[HSE06 hybrid DFT] Si vacancy with added 3 H near the interface of SiO2 on the polar faces of 4H-SiC, distance from interface 1 3.2 Å, within 4H-SiC, (0001) Si-face in contact with SiO2 (remark: one site in one model; the defect moves or rebonds away from this site; not checked against measurements): binding energy (positive if bound) relative to 3 separate atoms of interstitial H 7.0 Å into the 4H-SiC (Fermi level at the VBM of 4H-SiC) = 3.89 eV, binding energy (positive if bound) relative to 3 separate atoms of interstitial H 7.0 Å into the 4H-SiC (Fermi level at mid-gap of 4H-SiC) = 11.50 eV